crystal  space group  case  experiment  method  result
bcc K  -  -1% biaxial strain parallel to (001)  unstrained K (bcc, Im-3m): band gap 0 eV (a metal, no gap)  optPBE-vdW  calculated energy gap 0.0 eV
orthorhombic CoFeNiPt  Pmmm  -  -  HSE12s  volume 14 Å³ per atom